DFT results

[r2SCAN] Sr₉H₁₄O₂ (P3̄, #147): electron mass (in the ab plane) = 1.3 m_e, electron mass (along c) = 0.94 m_e
[r²SCAN+rVV10] Rb2PaI2Cl4 (I4/mmm): formation energy = -2.04 eV per atom
[r2SCAN] ScAgAu3 (Cm): width of hyperbolic range = 0.00 eV, mean interband ε2 from 800 to 2500 nm = 21
[r2SCAN] CdPuF₅ (C2/c, #15): formation energy = -3.34 eV per atom